Computed values

Within DFT (r2SCAN), zircon ScVO4 is found to have a Debye-averaged speed of sound of 3.87 km/s, a max. P-wave velocity VP over all directions of 9.15 km/s, a slowest speed of sound in any crystal direction of 2.64 km/s, a longitudinal acoustic impedance of the polycrystalline aggregate of 29.3 MRayl and a minimum lattice thermal conductivity at 300 K (Cahill model) of 1.24 W/m·K.

Ta5Sb4 in I4/m was studied in DFT (r2SCAN), where its shear modulus equals 59 GPa and its Young's modulus equals 150 GPa.

The (051) face of Cu2MgIn2S5 in C2221 was studied in r²SCAN+rVV10, where its surface formation energy equals 0.72 J/m2.

Within DFT (r2SCAN), La2PtSi2 in C2/m is found to have a density of 7.55 g/cm3, a ΔE vs. competing phases of 70 meV/atom, a cohesive energy (E_coh) of 5.59 eV atom⁻¹ and a N(EF) of 0.59 per eV per atom.

Within r²SCAN+U, Y2CrSbO7 in Imma is found to have a bulk modulus B of 193 GPa.

Within r²SCAN's bands fitted to HSE06's (with spin-orbit coupling), LiZnPS4 in I-4 is found to have an energy gap Eg of the band structure used, at the HSE06+SOC level of 3.80 eV.

orthorhombic PrGaO3 was studied in r²SCANh, where its density equals 7.40 g/cm3 and its ΔE vs. competing phases equals -13 meV/atom. Experimentally, PrGaO3 (Pnma) has a density of 7.399 g/cm³ (perovskite, from unit-cell volume).

Within DFT (r2SCAN), the (001) face of CuAl2-type Ta2Ni in I4/mcm (no spin) is found to have a work function Φ of 4.33 eV.

Within DFT (r2SCAN), the (116) face of RuO2 in I41/amd is found to have a surface formation energy of 1.07 J/m2.

Within Boltzmann equation in r²SCAN, ScAlO3 in R-3 (temperature: 300) is found to have a r2SCAN direction-averaged lattice thermal conductivity κL at 300 K of 15.1 W/m·K, a r2SCAN BTE phonon thermal conductivity κph in the direction of poorest heat conduction at 300 K of 14.95 W/m·K, a r2SCAN Boltzmann-transport lattice thermal conductivity anisotropy (highest/lowest direction) at 300 K of 1.02, a mean fractional phonon linewidth at T = 300 K from r²SCAN Boltzmann transport calculations of 1.36 % and a relative coherence contribution to the lattice thermal conductivity at 300 K (BTE, r2SCAN) of 3.99 %.

Within DD-RSH-CAM, CaAlF5 in P21/c is found to have a theoretical Eg^dir − Eg (DD-RSH-CAM) of 0.00 eV.

Within DFT (r2SCAN), TaAu3 in P4/mmm is found to have a density of 18.37 g/cm3, a ΔE vs. competing phases of 2 meV/atom, a cohesive energy (E_coh) of 4.63 eV atom⁻¹ and a N(EF) of 0.52 per eV per atom.

Within hybrid DFT (HSE06), B20 RuGe in P213 is found to have a κL along the highest-κL direction (BTE, HSE06, 300 K) of 11.69 W/m·K.

Within DFT (r2SCAN), La3CS2 in C2/m is found to have an atomic volume of 24.3 Å³/atom.

BaGaAlO4 in C2 was studied in hybrid DFT (HSE06), where its E_form equals -2.73 eV atom⁻¹.

Within hybrid DFT (HSE06), β′-MoO3 is found to have a κL along a at 300 K (HSE06, BTE) of 7.63 W/m·K, a κL along b at 300 K (BTE, HSE06) of 3.16 W/m·K, a lattice thermal conductivity along the c axis at 300 K (BTE, HSE06) of 3.76 W/m·K, a κ-weighted median phonon MFP (HSE06, BTE, 300 K) of 4.4 nm, an average isotopically pure lattice thermal conductivity at 300 K (BTE, HSE06) of 4.91 W/m·K and a relative contribution of four-phonon processes to the scattering of heat-carrying modes at 300 K, from the Boltzmann transport equation with HSE06 of 14.2 %.

Within hybrid DFT (HSE06), Mg2HgZnS4 in Pmn21 is found to have a theoretical minimum vertical gap between the valence and conduction bands of 2.87 eV.

Within DFT (r2SCAN), Fe5Ni2 in I4/mmm is found to have an E_form of -0.04 eV atom⁻¹.

Within Meep, on r²SCAN, Pt2ZrIn in Fm-3m is found to have a WGP extinction ratio at 365 nm of 37.1 dB and a transmittance of the wire-grid polariser at a wavelength of 365 nm of 63 %.

Within DFT (r2SCAN), Ti5CoSb2 in I4/mcm is found to have an average interband ε2 from 800 to 2500 nm of 36.2, a spectrally averaged (700–1350 nm) volume-normalised absorption of a small nanosphere in water of 5.2 μm² per μm³ and a spectrally averaged (400–700 nm) volume-normalised absorption of a small nanosphere in water of 13.8 μm² per μm³.

Within r²SCAN with the gap of HSE06, with independent particles, CsTiO(AsO4) in Pna21 is found to have a largest principal refractive index in the long-wavelength limit of 1.90 and a single-oscillator energy E0 of 8.5 eV.

The (110) surface of Li5ReN4 in Pmmn was studied in r²SCAN+rVV10, where its surface formation energy equals 1.11 J/m2.

Within DFT (r2SCAN), Y3HfN4 in Cmmm is found to have a density of 7.60 g/cm3, a ΔE vs. competing phases of 10 meV/atom, a cohesive energy (E_coh) of 6.72 eV atom⁻¹ and a N(EF) of 0.14 per eV per atom.

Within r²SCAN+rVV10, La4ZnTe3 in Pm-3m is found to have a magnetic moment of 0.00 Bohr magnetons per atom.

Within DFT (r2SCAN), Y5Ge3 in P63/mcm is found to have an atomic volume of 25.2 Å³/atom.

LaOSe in Cmce was studied in r²SCAN+rVV10, where its shear modulus equals 43 GPa and its Young's modulus equals 112 GPa.

half-Heusler TiNiSn in F-43m was studied in Boltzmann equation in r²SCAN+rVV10, where its relative coherence contribution to the lattice thermal conductivity at 300 K (BTE, r2SCAN) equals 0.46 %, its r2SCAN Boltzmann-transport lattice thermal conductivity anisotropy (highest/lowest direction) at 300 K equals 1.00, its r2SCAN BTE phonon thermal conductivity κph in the direction of poorest heat conduction at 300 K equals 18.60 W/m·K, its mean fractional phonon linewidth at T = 300 K from r²SCAN Boltzmann transport calculations equals 0.55 % and its average lattice thermal conductivity at 300 K (r2SCAN+rVV10) equals 18.6 W/m·K. As measured, it has a thermal conductivity of 8 W/(m K) (half-Heusler, 298 K, total, approximate, steady state).

Within DFT (r2SCAN), MoPd3 in R-3m is found to have a magnetic moment of 0.00 Bohr magnetons per atom.

The (20-1) surface of Ga2Se5 in C2/m was studied in DFT (r2SCAN), where its surface formation energy equals 0.04 J/m2.

Within r²SCAN+rVV10, MgCdSe2 in Pna21 is found to have an E_form of -1.09 eV atom⁻¹.

Within hybrid DFT (HSE06), chalcopyrite ZnGeP2 in I-42d is found to have a theoretical minimum vertical gap between the valence and conduction bands of 2.01 eV. Experiment gives it a smallest direct gap of 2.37 eV (chalcopyrite, 300 K, A transition, pseudodirect material).

Within hybrid DFT (HSE06), Ti3GeO8 in Immm is found to have an E_form of -2.79 eV atom⁻¹.